We ran rev-vdW-DF2 on the band of the Si-O stretch of O bonded to Hf and Si (mixed with the symmetric Hf-O stretch of O bonded to Hf and Si; the highest in wavenumber of 3 such; one mode per cell) at the reacting site after the step O-H* + (O)2HfCl2* → (O)3HfCl* + HCl (earlier: HfCl4 binds at O-H and loses Cl as HCl, then the grafted group loses Cl as HCl to another O-H) on amorphous SiO2 with 4.1 OH per nm² (1.5 nm² cell) (remark: not checked against measurements; one small patch, and a learned potential made the glass; the product may have lower forms) and found that its infrared intensity (per cell, field normal to the surface) is 370 km/mol.
When a Se vacancy with added 2 H near the interface of amorphous Al2O3 on monolayer WSe2 (1.6 Å into the monolayer WSe2 from interface 1) is calculated with r2SCAN+rVV10 (remark: one site in one model; includes a wider rearrangement of the stack; not checked against measurements), the binding energy (positive if bound) relative to 2 free H atoms (charge 0 before and after) is 5.32 eV, the binding energy (positive if bound) relative to 2 free H atoms (charge -1 before and after) is 5.28 eV, the binding energy (positive if bound) relative to 2 free H atoms (charge -2 before and after) is 5.86 eV, the binding energy (positive if bound) relative to 2 free H atoms (Fermi level at the VBM of monolayer WSe2) is 6.35 eV, the binding energy (positive if bound) relative to 2 free H atoms (Fermi level at mid-gap of monolayer WSe2) is 5.41 eV and the binding energy (positive if bound) relative to 2 free H atoms (Fermi level at the CBM of monolayer WSe2) is 5.60 eV.
We ran hybrid DFT (HSE06) on a substitutional Ir impurity at the Zn site (Ir_Zn) in zincblende zinc selenide (F-43m, no. 216) and found that its distance from the Ir atom to its nearest neighbour, Se (charge +2) is 2.38 Å, its displacement of the Ir atom from the lattice site (charge +2) is 0.06 Å, its distance from the Ir atom to its nearest neighbour, Se (charge +1) is 2.40 Å, its displacement of the Ir atom from the lattice site (charge +1) is 0.01 Å, its distance from the Ir atom to its nearest neighbour, Se (charge 0) is 2.47 Å and its displacement of the Ir atom from the lattice site (charge 0) is 0.02 Å.
We ran DFT (r2SCAN) on antisite C on the Si sublattice next to a substitutional S impurity at the C site (C_Si–S_C) in 4H-silicon carbide (4H polytype, 0 charge state, C site with 4 Si neighbors at 1.88–1.90 Å and Si site with 4 C neighbors at 1.88–1.89 Å) (remark: such values missed their lab check) and found that its initial-state C 1s binding-energy shift from the perfect crystal (one atom 1.3 Å from the defect's centre) is 1.73 eV, its initial-state C 1s binding-energy shift from the perfect crystal (mean over 3 atoms 2.0 Å from the defect's centre) is 0.52 eV, its initial-state C 1s binding-energy shift from the perfect crystal (mean over 2 atoms 3.4 Å from the defect's centre) is 0.18 eV and its initial-state C 1s binding-energy shift from the perfect crystal (mean over 3 atoms 4.1 Å from the defect's centre) is -0.32 eV.
When the etch step (*Ge)(*Si)GeCl2 + H(g) → (*Ge)GeHCl2 + *Si• (H• breaking the Ge-Si back bond, from the Ge side; once the site has reacted with 1 Cl2) on Cl-terminated Si0.5Ge0.5(100)-(2×1) with one Cl per dimer atom (at a site with one Ge that starts bonded to Cl at 2.18, Cl at 2.27, Si at 2.44 and Ge at 2.52 Å, whose 2.44 Å bond breaks, 1.22 nm² cell) is calculated with rev-vdW-DF2//r2SCAN+rVV10 (remark: not checked against measurements; includes the strain of a crowded layer; one random arrangement of the alloy), the adsorption energy before reaction (negative if bound) is -0.07 eV, the reaction energy (from the separated reactants to the product) is -1.46 eV and the reaction energy (from the separated reactants to the product, at the best site found) is -2.00 eV.
We ran hybrid DFT (HSE06) on a near-interface In vacancy at Al2O3 on cation-terminated In0.5Ga0.5As(001) (in the In0.5Ga0.5As slab, 0.3 Å away from its lower cation-terminated (001) boundary with Al2O3 (interface no. 2), bonded neighbours 2 As and 3 O) (remark: one site in one model; the defect moves or rebonds away from this site; includes a wider rearrangement of the stack; not converged with the cell's size; this method missed its lab check) and found that its transition level above valence band of In0.5Ga0.5As (+1/-1) is 0.34 eV, its transition level below conduction band of In0.5Ga0.5As (+1/-1) is 0.18 eV, its transition level above valence band of amorphous Al2O3 (+1/-1) is 2.27 eV and its transition level below conduction band of amorphous Al2O3 (+1/-1) is 3.17 eV.
When the reaction Ru(Me-amd)2(CO)2* → Ru(Me-amd)2(CO)* + CO* on Ru(0001) precovered with 3.8 NH per nm² (1.59 nm² cell, Me-amd: N,N'-dimethylacetamidinate) is calculated with optB88-vdW//rev-vdW-DF2 (remark: the same calculation in rev-vdW-DF2 missed its lab check on clean surfaces' barriers; the clean surface was searched harder than the layer; it binds differently on the clean surface), the energy of the transition state less that on the clean surface, both relative to the gas is 1.06 eV.
We ran LAK with a full core hole on r2SCAN geometries on an O atom (of a hydroxyl; neighbours Ga at 1.92 Å (which has 4 O), Ga at 2.17 Å (5 O), In at 2.37 Å (6 O); H at 0.994 Å; 0.99 Å from the defect) at interstitial H (charge +1; as a hydroxyl; nearest metals Ga at 2.2 Å, Ga at 2.5 Å, In at 2.7 Å, In at 2.8 Å and Ga at 2.8 Å) in amorphous In-Ga mixed oxide with a molar In-to-Ga ratio of 2:1 (remark: such values missed their lab check; a learned potential made the glass) and found that its shift of the onset of the O K-edge absorption (relative to the same atom without the defect) is 1.80 eV and its shift of the centroid of the O K-edge absorption (relative to the same atom without the defect) is 0.80 eV.